First-principles data

Crystal  Symmetry  Case  Method  Result
trigonal Cd<sub>2</sub>ZnSSe<sub>2</sub>  P3m1, no. 156  -  r²SCAN  lowest zone-center optical phonon frequency (negative if imaginary) -67.20 cm-1
cubic InRu<sub>2</sub>Zr  Fm-3m, no. 225  -  GGA-PBEsol  lowest zone-center optical phonon frequency (negative if imaginary) 150.7 cm-1; 300 K electron mean free path 4.197 nm
trigonal Mo<sub>4</sub>TiNb  P3m1, no. 156  -  PET-MAD-S 1.6 (machine-learned potential)  lowest zone-center optical phonon frequency (negative if imaginary) 162.7 cm-1
orthorhombic Pt<sub>2</sub>Rh<sub>3</sub>Ca<sub>2</sub>B<sub>4</sub>  Fmmm, no. 69  -  GGA-PBEsol  lowest zone-center optical phonon frequency (negative if imaginary) 99.03 cm-1; electron-phonon mass enhancement parameter λ 0.395; 300 K electron mean free path 5.702 nm
rutile SnO2  P42/mnm  +1.5% biaxial strain in the (100) plane, other dimensions held  GGA-PBEsol  lowest zone-center optical phonon frequency (negative if imaginary) 122.0 cm-1
ZrAg5  Cmmm  -  PET-OMat-S (machine-learned potential)  lowest zone-center optical phonon frequency (negative if imaginary) 80.32 cm-1
tetragonal Si<sub>3</sub>CGe<sub>2</sub>  I-4m2, no. 119  -  PET-OMAD-S (machine-learned potential)  lowest zone-center optical phonon frequency (negative if imaginary) 92.43 cm-1
Ge3STe5  P3m1  -  r2SCAN+rVV10  lowest zone-center optical phonon frequency (negative if imaginary) -41.85 cm-1
trigonal In<sub>2</sub>Ga<sub>4</sub>PSb<sub>5</sub>  P3m1, no. 156  -1.2% (11-20) biaxial strain  r²SCAN  lowest zone-center optical phonon frequency (negative if imaginary) 25.96 cm-1
tetragonal Ga<sub>5</sub>CuY  P4/mmm, no. 123  -  GGA-PBEsol  lowest zone-center optical phonon frequency (negative if imaginary) 71.62 cm-1
rhombohedral Mg<sub>2</sub>CdS<sub>2</sub>Se  R3m, no. 160  8 GPa  r²SCAN  lowest zone-center optical phonon frequency (negative if imaginary) 27.32 cm-1
monoclinic Zn<sub>2</sub>Si<sub>2</sub>P<sub>3</sub>Sb  C2, no. 5  keeping the Cd<sub>2</sub>Si<sub>2</sub>P<sub>3</sub>Sb lattice  GGA-PBEsol  lowest zone-center optical phonon frequency (negative if imaginary) 82.39 cm-1
rhombohedral In<sub>4</sub>CdP<sub>4</sub>Se  R3m, no. 160  +2.4% shear deformation between [1-100] and [11-20]  r²SCAN  lowest zone-center optical phonon frequency (negative if imaginary) 32.53 cm-1
cubic dicalcium plumbide (Ca<sub>2</sub>Pb)  Fm-3m, no. 225  -  optB86b-vdW  lowest zone-center optical phonon frequency (negative if imaginary) 127.8 cm-1
tetragonal magnesium thioaluminate (MgAl<sub>2</sub>S<sub>4</sub>)  P-42m, no. 111  -  MACE-MPA-0 (machine-learned potential)  lowest zone-center optical phonon frequency (negative if imaginary) 128.2 cm-1
tetragonal Co<sub>2</sub>IrNb  P4/mmm, no. 123  -  PET-OMat-S (machine-learned potential)  lowest zone-center optical phonon frequency (negative if imaginary) 139.4 cm-1